Computed values

## Na3MgTl4 (I4/mmm)
r2SCAN results
mean atomic volume: 26.1 Å^3/atom

## Li4PbMnO6 (C2)
Boltzmann equation in the hybrid HSE06 results
mean relative phonon linewidth at 300 K (HSE06): 8.0 %